Computed values

GaTaBr8 (Cmcm), (111) slab by DFT-r2SCAN -> E_surf 0.03 J/m2
CrAs (P63/mmc), (10-10) slab by DFT-r2SCAN -> E_surf 1.39 J/m2
Sr2Cd15Sn2 (R-3m), (0001) surface by DFT-r2SCAN -> E_surf 0.66 J/m2
SrRuSi2 (P21/m), (102) surface by DFT-r2SCAN -> E_surf 1.13 J/m2
K2CrO4 (Pnma), (011) surface, no spin by DFT-r2SCAN -> E_surf 0.34 J/m2
BeCdSn2P4 (I-4), (114) slab by r²SCAN+rVV10 (remark: may be polar) -> E_surf 0.97 J/m2
Hf3P (P42/n), (101) surface by DFT-r2SCAN -> E_surf 2.12 J/m2
Zr5CSb3 (P63/mcm), (10-10) surface by DFT-r2SCAN -> E_surf 1.16 J/m2
melilite-type Ba2ZnGe2O7, (001) slab by DFT-r2SCAN -> E_surf 0.92 J/m2
X2-Y2SiO5, (20-1) slab by r²SCAN+rVV10 -> E_surf 1.23 J/m2
LaRhF6 (R-3), (11-23) surface by DFT-r2SCAN (remark: may be polar) -> E_surf 0.91 J/m2
In4SbS8 (Cm), (100) slab by r²SCAN+rVV10 -> E_surf 0.26 J/m2